1. Li2GeO3 [Cmc21]: DFT-r2SCAN density 3.50 g/cm³, energy above competing phases 14 meV/atom, cohesive energy 4.69 eV/atom [experiment: density 3.5 g/cm³ (single crystal, 293 K, ultrasonic velocity)]